Simulation summary

r2SCAN+U run on triclinic Co6O5F7 (P1) finished: bulk over shear modulus = 2.57, longitudinal sound speed = 6.74 km/s, transverse sound speed = 3.41 km/s, mean sound speed = 3.82 km/s, Debye temperature = 521 K, minimum lattice thermal conductivity = 1.6 W/(m K)
r2SCAN run on alpha-BP3N6 finished: bulk over shear modulus = 1.29, longitudinal sound speed = 10.8 km/s, transverse sound speed = 6.69 km/s, mean sound speed = 7.38 km/s, Debye temperature = 1034 K, minimum lattice thermal conductivity = 3.0 W/(m K)
r2SCAN run on orthorhombic Y4BSe3 (Cmmm) (remark: metallic, and in good metals electrons carry most of the heat) finished: bulk over shear modulus = 1.47, longitudinal sound speed = 5.31 km/s, transverse sound speed = 3.17 km/s, mean sound speed = 3.51 km/s, Debye temperature = 367 K, minimum lattice thermal conductivity = 0.80 W/(m K)
r2SCAN run on AgTeO4 (Pca21) finished: bulk over shear modulus = 1.91, longitudinal sound speed = 5.10 km/s, transverse sound speed = 2.84 km/s, mean sound speed = 3.16 km/s, Debye temperature = 408 K, minimum lattice thermal conductivity = 1.1 W/(m K)